DFT results

- NH3-aided breaking of the Si-Si bond by H2O under aqueous conditions in silicon modeled as the cluster SiH(SiH3)(OH)-SiH3, 3 further explicit waters, etchant at 1 mol/L, associative path: ωB97M-V/SMD//B3LYP-D4 (remark: this method missed its lab check) in vacuo electronic energy contribution to the free energy of activation at 25 °C 45.3 kJ/mol, implicit solvation term in ΔG‡ (25 °C) -61.6 kJ/mol, vibrational zero-point term in the activation Gibbs energy at T = 25 °C 12.1 kJ/mol, thermal enthalpy component of the free energy barrier at 25 °C -2.8 kJ/mol, entropy term (-TΔS) of the free energy barrier at 25 °C 58.8 kJ/mol
- aqueous HCl etching of the Hf–O bond of Hf(OH)3-OTi(OH)3 (cluster model of doped/mixed HfO2), 3 further explicit waters, etchant at 1 mol/L, its parts already together, a path on which the metal first binds the new group: ωB97M-V/SMD//B3LYP-D4 (remark: this method missed its lab check; the metal has fewer neighbors than in many solids, so may react far more easily than its film; the metal may hold too few waters; ωB97M-V's barriers on metals are below measured ones; forms with a further bridge, which can be much lower, were left out) in vacuo electronic energy contribution to the free energy of activation at 25 °C 38.2 kJ/mol, implicit solvation term in ΔG‡ (25 °C) 18.9 kJ/mol, vibrational zero-point term in the activation Gibbs energy at T = 25 °C 1.0 kJ/mol, thermal enthalpy component of the free energy barrier at 25 °C -4.3 kJ/mol, entropy term (-TΔS) of the free energy barrier at 25 °C 10.9 kJ/mol
- the aqueous cleavage of the Si-N bond of SiF3-NHBH2 (a cluster model of SiBN) by OH⁻, 3 further explicit waters, etchant at 1 mol/L, associative path: ωB97M-V/SMD//B3LYP-D4 (remark: this method missed its lab check; ωB97M-V's Si-N barriers are far below those from measured etch rates) in vacuo electronic energy contribution to the free energy of activation at 25 °C 98.1 kJ/mol, implicit solvation term in ΔG‡ (25 °C) 8.6 kJ/mol, vibrational zero-point term in the activation Gibbs energy at T = 25 °C -11.9 kJ/mol, thermal enthalpy component of the free energy barrier at 25 °C -3.4 kJ/mol, entropy term (-TΔS) of the free energy barrier at 25 °C 7.5 kJ/mol
- Si–Si bond cleavage in the silicon cluster model SiH3-SiH3 by HF in water, 4 further explicit waters, etchant at 1 mol/L, associative path: ωB97M-V/SMD//B3LYP-D4 (remark: this method missed its lab check; a structure keeps a stray imaginary mode) in vacuo electronic energy contribution to the free energy of activation at 25 °C 98.3 kJ/mol, implicit solvation term in ΔG‡ (25 °C) -37.6 kJ/mol, vibrational zero-point term in the activation Gibbs energy at T = 25 °C -4.3 kJ/mol, thermal enthalpy component of the free energy barrier at 25 °C 4.3 kJ/mol, entropy term (-TΔS) of the free energy barrier at 25 °C 37.2 kJ/mol
- Si–Si bond rupture in aqueous medium with HF2⁻ as the etching species (silicon represented by the cluster Si(OH)3–SiH2SiH3), 3 further explicit waters, etchant at 1 mol/L, associative path: ωB97M-V/SMD//B3LYP-D4 (remark: this method missed its lab check) in vacuo electronic energy contribution to the free energy of activation at 25 °C -85.4 kJ/mol, implicit solvation term in ΔG‡ (25 °C) 70.1 kJ/mol, vibrational zero-point term in the activation Gibbs energy at T = 25 °C 13.6 kJ/mol, thermal enthalpy component of the free energy barrier at 25 °C -0.9 kJ/mol, entropy term (-TΔS) of the free energy barrier at 25 °C 54.0 kJ/mol
- the aqueous oxidation of the Si-Ge bond of Si(GeH3)(OH)2-GeH3 (a cluster model of SiGe) by HO2⁻, no further explicit waters, etchant at 1 mol/L, multistep oxidation: ωB97M-V/SMD//B3LYP-D4 (remark: this method missed its lab check; with so few waters the barrier may be far off; ωB97M-V's barriers for Ge and SiGe are far above those from measured etch rates) in vacuo electronic energy contribution to the free energy of activation at 25 °C 17.9 kJ/mol, implicit solvation term in ΔG‡ (25 °C) 7.8 kJ/mol, vibrational zero-point term in the activation Gibbs energy at T = 25 °C 0.6 kJ/mol, thermal enthalpy component of the free energy barrier at 25 °C -2.5 kJ/mol, entropy term (-TΔS) of the free energy barrier at 25 °C 6.8 kJ/mol
- cleavage of the Si–O bond by aqueous F⁻ in the Si(OH)F2-OSiH3 cluster model of SiO2, 4 further explicit waters, etchant at 1 mol/L, associative path: ωB97M-V/SMD//B3LYP-D4 (remark: this method missed its lab check) in vacuo electronic energy contribution to the free energy of activation at 25 °C 115.4 kJ/mol, implicit solvation term in ΔG‡ (25 °C) -50.9 kJ/mol, vibrational zero-point term in the activation Gibbs energy at T = 25 °C -10.5 kJ/mol, thermal enthalpy component of the free energy barrier at 25 °C -7.4 kJ/mol, entropy term (-TΔS) of the free energy barrier at 25 °C 16.7 kJ/mol
- the aqueous cleavage of the Si-Ge bond of SiH2F-GeH3 (a cluster model of SiGe) by OH⁻, 3 further explicit waters, etchant at 1 mol/L, associative path: ωB97M-V/SMD//B3LYP-D4 (remark: this method missed its lab check; rough, as its top isn't a saddle; ωB97M-V's barriers for Ge and SiGe are far above those from measured etch rates) in vacuo electronic energy contribution to the free energy of activation at 25 °C -38.5 kJ/mol, implicit solvation term in ΔG‡ (25 °C) 14.8 kJ/mol, vibrational zero-point term in the activation Gibbs energy at T = 25 °C 5.3 kJ/mol, thermal enthalpy component of the free energy barrier at 25 °C 1.2 kJ/mol
- the aqueous cleavage of the Si-C bond of SiF3-C6H5 (a cluster model of a low-k film, as made or after a plasma) by acid hydrolysis with H3O⁺, 3 further explicit waters, etchant at 1 mol/L, associative path: ωB97M-V/SMD//B3LYP-D4 (remark: this method missed its lab check; probably too high, as the hydronium must stay beside the bond) in vacuo electronic energy contribution to the free energy of activation at 25 °C 125.0 kJ/mol, implicit solvation term in ΔG‡ (25 °C) -37.3 kJ/mol, vibrational zero-point term in the activation Gibbs energy at T = 25 °C -0.9 kJ/mol, thermal enthalpy component of the free energy barrier at 25 °C -5.7 kJ/mol, entropy term (-TΔS) of the free energy barrier at 25 °C 66.8 kJ/mol
- reaction of the OH⁻ anion with MoO2(OH)–OMoO2OH (model compound for MoO3) that cleaves the Mo–O linkage in water, 2 further explicit waters, etchant at 1 mol/L, hydrolysis: ωB97M-V/SMD//B3LYP-D4 (remark: this method missed its lab check; the metal has fewer neighbors than in many solids, so may react far more easily than its film; the metal may hold too few waters; ωB97M-V's barriers on metals are below measured ones; forms with a further bridge, which can be much lower, were left out) in vacuo electronic energy contribution to the free energy of activation at 25 °C 33.3 kJ/mol, implicit solvation term in ΔG‡ (25 °C) 2.6 kJ/mol, vibrational zero-point term in the activation Gibbs energy at T = 25 °C -8.8 kJ/mol, thermal enthalpy component of the free energy barrier at 25 °C 1.1 kJ/mol, entropy term (-TΔS) of the free energy barrier at 25 °C -2.5 kJ/mol
- aqueous-phase scission of the germanium–silicon bond in GeH2(SiH3)-SiH3 (a molecular model for SiGe) by HF, 2 further explicit waters, etchant at 1 mol/L, direct path with no adduct: ωB97M-V/SMD//B3LYP-D4 (remark: this method missed its lab check; ωB97M-V's barriers for Ge and SiGe are far above those from measured etch rates) in vacuo electronic energy contribution to the free energy of activation at 25 °C 194.0 kJ/mol, implicit solvation term in ΔG‡ (25 °C) -50.2 kJ/mol, vibrational zero-point term in the activation Gibbs energy at T = 25 °C -0.8 kJ/mol, thermal enthalpy component of the free energy barrier at 25 °C 0.2 kJ/mol, entropy term (-TΔS) of the free energy barrier at 25 °C 47.4 kJ/mol
- H3O⁺-mediated hydrolysis of the Ge-H bond of the GeH(SiH3)2-H cluster (model for SiGe) in water, 3 further explicit waters, etchant at 1 mol/L, direct path with no adduct: ωB97M-V/SMD//B3LYP-D4 (remark: this method missed its lab check; ωB97M-V's barriers for Ge and SiGe are far above those from measured etch rates) in vacuo electronic energy contribution to the free energy of activation at 25 °C 65.2 kJ/mol, implicit solvation term in ΔG‡ (25 °C) 27.5 kJ/mol, vibrational zero-point term in the activation Gibbs energy at T = 25 °C 2.5 kJ/mol, thermal enthalpy component of the free energy barrier at 25 °C -0.9 kJ/mol, entropy term (-TΔS) of the free energy barrier at 25 °C 53.9 kJ/mol
- the aqueous cleavage of the Ge-Si bond of Ge(SiH3)3-SiH3 (a cluster model of SiGe) by OH⁻ with N(CH3)4⁺, 3 further explicit waters, etchant at 1 mol/L, its parts already together, direct path with no adduct: ωB97M-V/SMD//B3LYP-D4 (remark: this method missed its lab check; ωB97M-V's barriers for Ge and SiGe are far above those from measured etch rates) in vacuo electronic energy contribution to the free energy of activation at 25 °C 42.5 kJ/mol, implicit solvation term in ΔG‡ (25 °C) 32.5 kJ/mol, vibrational zero-point term in the activation Gibbs energy at T = 25 °C -4.1 kJ/mol, thermal enthalpy component of the free energy barrier at 25 °C -0.5 kJ/mol, entropy term (-TΔS) of the free energy barrier at 25 °C 57.1 kJ/mol
- aqueous cleavage of the Si-Ge bond of Si(OH)2-Ge on an edge of a ten-atom cage cut from silicon and capped with H, as on a (100) face, with Si elsewhere (a cluster model of SiGe) by HF, 3 further explicit waters, etchant at 1 mol/L, associative path: ωB97M-V/SMD//B3LYP-D4 (remark: this method missed its lab check; ωB97M-V's barriers for Ge and SiGe are far above those from measured etch rates) in vacuo electronic energy contribution to the free energy of activation at 25 °C -1.0 kJ/mol, implicit solvation term in ΔG‡ (25 °C) -6.8 kJ/mol, vibrational zero-point term in the activation Gibbs energy at T = 25 °C 7.2 kJ/mol, thermal enthalpy component of the free energy barrier at 25 °C -0.2 kJ/mol, entropy term (-TΔS) of the free energy barrier at 25 °C 53.2 kJ/mol
- Ga–O bond cleavage in Ga(OH)2(H2O)-OGa(OH)2(H2O) (Ga2O3 cluster model) by HO2⁻ in aqueous solution with the anion's O–O bond left intact, 3 further explicit waters, etchant at 1 mol/L, a path on which the metal first binds the new group: ωB97M-V/SMD//B3LYP-D4 (remark: this method missed its lab check; the metal has fewer neighbors than in many solids, so may react far more easily than its film; the metal may hold too few waters; ωB97M-V's barriers on metals are below measured ones; forms with a further bridge, which can be much lower, were left out) in vacuo electronic energy contribution to the free energy of activation at 25 °C 32.6 kJ/mol, implicit solvation term in ΔG‡ (25 °C) 7.6 kJ/mol, vibrational zero-point term in the activation Gibbs energy at T = 25 °C -5.0 kJ/mol, thermal enthalpy component of the free energy barrier at 25 °C -0.3 kJ/mol, entropy term (-TΔS) of the free energy barrier at 25 °C 0.3 kJ/mol
- oxidation of the Si–Ge bond in SiH3-GeH3 (a cluster model of SiGe) by aqueous H2O2 in the presence of HCl, 3 further explicit waters, etchant at 1 mol/L, its parts already together, one-step oxidation: ωB97M-V/SMD//B3LYP-D4 (remark: this method missed its lab check; ωB97M-V's barriers for Ge and SiGe are far above those from measured etch rates) in vacuo electronic energy contribution to the free energy of activation at 25 °C 141.6 kJ/mol, implicit solvation term in ΔG‡ (25 °C) -55.5 kJ/mol, vibrational zero-point term in the activation Gibbs energy at T = 25 °C -3.1 kJ/mol, thermal enthalpy component of the free energy barrier at 25 °C 0.3 kJ/mol, entropy term (-TΔS) of the free energy barrier at 25 °C 47.8 kJ/mol
- the aqueous oxidation of the Ge-Si bond of GeH2F-SiH3 (a cluster model of SiGe) by HO2⁻, 3 further explicit waters, etchant at 1 mol/L, multistep oxidation: ωB97M-V/SMD//B3LYP-D4 (remark: this method missed its lab check; counts from a minimum that may not be reached; ωB97M-V's barriers for Ge and SiGe are far above those from measured etch rates) in vacuo electronic energy contribution to the free energy of activation at 25 °C 31.9 kJ/mol, implicit solvation term in ΔG‡ (25 °C) 7.9 kJ/mol, vibrational zero-point term in the activation Gibbs energy at T = 25 °C -3.1 kJ/mol, thermal enthalpy component of the free energy barrier at 25 °C -1.9 kJ/mol, entropy term (-TΔS) of the free energy barrier at 25 °C 2.9 kJ/mol
- the aqueous cleavage of the Si-P bond of SiF3-PH2 (a cluster model of phosphorus-doped silicon) by HF2⁻, 3 further explicit waters, etchant at 1 mol/L, associative path: ωB97M-V/SMD//B3LYP-D4 (remark: this method missed its lab check; rough, as its top isn't a saddle) in vacuo electronic energy contribution to the free energy of activation at 25 °C -16.9 kJ/mol, implicit solvation term in ΔG‡ (25 °C) 0.2 kJ/mol, vibrational zero-point term in the activation Gibbs energy at T = 25 °C 3.7 kJ/mol, thermal enthalpy component of the free energy barrier at 25 °C 4.7 kJ/mol, entropy term (-TΔS) of the free energy barrier at 25 °C 41.7 kJ/mol
- aqueous cleavage of the Si-N bond of Si(SiH3)(NH2)2-NHSiH3 (a cluster model of silicon-rich nitride) by HF with H3O⁺, 3 further explicit waters, etchant at 1 mol/L, its parts already together, associative path: ωB97M-V/SMD//B3LYP-D4 (remark: this method missed its lab check; probably overstates the barrier, as another protonated group would leave first; ωB97M-V's Si-N barriers are far below those from measured etch rates) in vacuo electronic energy contribution to the free energy of activation at 25 °C 58.5 kJ/mol, implicit solvation term in ΔG‡ (25 °C) -21.3 kJ/mol, vibrational zero-point term in the activation Gibbs energy at T = 25 °C -6.0 kJ/mol, thermal enthalpy component of the free energy barrier at 25 °C -7.1 kJ/mol, entropy term (-TΔS) of the free energy barrier at 25 °C 14.9 kJ/mol
- the aqueous cleavage of the Zn-Te bond of Zn(OH)(H2O)2-TeH (a cluster model of ZnTe) by water, 3 further explicit waters, in pure water, hydrolysis: ωB97M-V/SMD//B3LYP-D4 (remark: this method missed its lab check; the vibrations don't confirm a saddle; the metal has fewer neighbors than in many solids, so may react far more easily than its film; the metal may hold too few waters; ωB97M-V's barriers on metals are below measured ones) in vacuo electronic energy contribution to the free energy of activation at 25 °C 87.9 kJ/mol, implicit solvation term in ΔG‡ (25 °C) -37.9 kJ/mol, vibrational zero-point term in the activation Gibbs energy at T = 25 °C -2.7 kJ/mol, thermal enthalpy component of the free energy barrier at 25 °C -1.1 kJ/mol, entropy term (-TΔS) of the free energy barrier at 25 °C 1.1 kJ/mol
- the aqueous cleavage of the Si-C bond of SiF3-CH2OH (a cluster model of a low-k film, as made or after a plasma) by OH⁻, 3 further explicit waters, etchant at 1 mol/L, associative path: ωB97M-V/SMD//B3LYP-D4 (remark: this method missed its lab check) in vacuo electronic energy contribution to the free energy of activation at 25 °C 165.9 kJ/mol, implicit solvation term in ΔG‡ (25 °C) -18.2 kJ/mol, vibrational zero-point term in the activation Gibbs energy at T = 25 °C -12.5 kJ/mol, thermal enthalpy component of the free energy barrier at 25 °C -2.5 kJ/mol, entropy term (-TΔS) of the free energy barrier at 25 °C 6.0 kJ/mol
- oxidation of the Si-Si bond in the SiGe cluster model SiF3-Si(SiH3)(GeH3)2 by aqueous H2O2, 3 further explicit waters, etchant at 1 mol/L, multistep oxidation: ωB97M-V/SMD//B3LYP-D4 (remark: this method missed its lab check) in vacuo electronic energy contribution to the free energy of activation at 25 °C -6.0 kJ/mol, implicit solvation term in ΔG‡ (25 °C) 9.7 kJ/mol, vibrational zero-point term in the activation Gibbs energy at T = 25 °C 1.9 kJ/mol, thermal enthalpy component of the free energy barrier at 25 °C -3.0 kJ/mol, entropy term (-TΔS) of the free energy barrier at 25 °C 62.6 kJ/mol
- wet-etch step in which aqueous F⁻ breaks the Si-O bond of SiH2(OSiH3)-OSiH3 (a cluster representing HSQ), 3 further explicit waters, etchant at 1 mol/L, associative path: ωB97M-V/SMD//B3LYP-D4 (remark: this method missed its lab check; rough, as its top isn't a saddle) in vacuo electronic energy contribution to the free energy of activation at 25 °C -54.9 kJ/mol, implicit solvation term in ΔG‡ (25 °C) 55.3 kJ/mol, vibrational zero-point term in the activation Gibbs energy at T = 25 °C 8.0 kJ/mol, thermal enthalpy component of the free energy barrier at 25 °C -3.6 kJ/mol, entropy term (-TΔS) of the free energy barrier at 25 °C 63.3 kJ/mol
- reaction of H2O2 with TaO(OH)2–OTaO(OH)2 (model compound for Ta2O5) in water that cleaves the Ta–O linkage but not the reagent's O–O bond, 3 further explicit waters, etchant at 1 mol/L, a path on which the metal first binds the new group: ωB97M-V/SMD//B3LYP-D4 (remark: this method missed its lab check; the metal has fewer neighbors than in many solids, so may react far more easily than its film; the metal may hold too few waters; ωB97M-V's barriers on metals are below measured ones; forms with a further bridge, which can be much lower, were left out) in vacuo electronic energy contribution to the free energy of activation at 25 °C 93.8 kJ/mol, implicit solvation term in ΔG‡ (25 °C) -13.2 kJ/mol, vibrational zero-point term in the activation Gibbs energy at T = 25 °C -7.4 kJ/mol, thermal enthalpy component of the free energy barrier at 25 °C -2.2 kJ/mol, entropy term (-TΔS) of the free energy barrier at 25 °C 3.6 kJ/mol